PBEsol ΔSCF on r2SCAN+rVV10 geometries predicts that a surface Mo atom (bonded to 10 Mo, and to 2 C and Ru of the adsorbate; level with the adsorbate-free surface's top heavy atom) beside reacted tricarbonyl(2,3-dimethylbutadiene)ruthenium (split into C8H10O2Ru (on Mo) and CO (on Mo)) on bare Mo(110) (coverage 0.89 per nm²) (remark: its lab check passed, but had no case like this; other products may be lower) has a core-level Mo 3d5/2 binding energy (from the Fermi level, calibrated to one measured line) of 227.77 eV and a core-level Mo 3d5/2 binding-energy shift (relative to the substrate's own line) of -0.13 eV.